Simulation summary

compound & symmetry & case & functional & result \\
\hline
L12 TaRh3 & Pm-3m & Ti substituting for Rh, 1 in 24 & HSE & N(E) within ~0.4 eV of E$_F$ 0.370 states/eV per atom \\
BaMgAg$_2$In$_2$ & C2/m, #12 & - & LDA & N(E) within ~0.4 eV of E$_F$ 0.506 states/eV per atom \\
Pd12Au3Bi & P4/mmm & neutral Au vacancy (site 2 of 2), 32-atom cell & rev-vdW-DF2 & N(E) within ~0.4 eV of E$_F$ 1.118 states/eV per atom \\
L10 NiPt & P4/mmm, #123 & Zn incorporated on the Pt sublattice, 1 in 16 & GGA-PBEsol & N(E) within ~0.4 eV of E$_F$ 1.475 states/eV per atom; electron spin polarization in an energy window around E$_F$ -32.29 %; net magnetic moment of the simulation cell (spin only) 14.73 Bohr magnetons; largest local magnetic moment (spin contribution) 0.663 Bohr magnetons \\
Ti$_5$Nb$_5$Mo$_2$ & C2/m, #12 & vanadium incorporated on the Nb sublattice (next to 2 Mo, 4 Nb and 8 Ti), 20% V & BLYP & N(E) within ~0.4 eV of E$_F$ 1.468 states/eV per atom \\
Nb2TiMoC4 & I-4m2 & Ag substituting for Mo, 1 in 4 & HSE & N(E) within ~0.4 eV of E$_F$ 0.313 states/eV per atom \\
Ta$_3$NbW$_2$Ru$_2$ & Pmm2, #25 & - & TM & N(E) within ~0.4 eV of E$_F$ 0.544 states/eV per atom \\
CaRuBi2O8 & P2/m & - & SOGGA & N(E) within ~0.4 eV of E$_F$ 0.438 states/eV per atom \\
Ti3VN4 & Cmmm & Mo substituting for V, 1 in 4 & vdW-DF2 & N(E) within ~0.4 eV of E$_F$ 0.508 states/eV per atom \\
La$_2$Pt$_3$NiAl$_4$ & P$\bar{4}$m2, #115 & neutral Pt-site vacancy (5-fold site), 30-atom cell & SCAN+rVV10 & N(E) within ~0.4 eV of E$_F$ 0.691 states/eV per atom \\
RuPdGaAl & F-43m & Si substituting for Ga, 1 in 8 & GGA-PBEsol & N(E) within ~0.4 eV of E$_F$ 0.405 states/eV per atom \\
La$_2$Co$_3$RuGe$_4$ & P$\bar{4}$m2, #115 & neutral Ge-site vacancy (next to 2 Co and 2 Ru), 30-atom cell & r2SCAN+rVV10 & N(E) within ~0.4 eV of E$_F$ 0.651 states/eV per atom; electron spin polarization in an energy window around E$_F$ 4.42 %; largest local magnetic moment (spin contribution) 1.086 Bohr magnetons \\